Computed values

Q: What does r2SCAN+rVV10 give for a regular Si-N bond near the interface of nitrided SiO2 on the polar faces of 4H-SiC (1.2 Å into the 4H-SiC from interface 2, the C face, (000-1), of 4H-SiC against nitrided SiO2, total charge 0, reaction: Si-N + H2 → Si-H + H-N) (remark: one path at one site in one model; not checked against measurements)?
A: The forward barrier is 1.81 eV, the reverse barrier is 0.68 eV and the reaction energy (final less initial state) is 1.14 eV.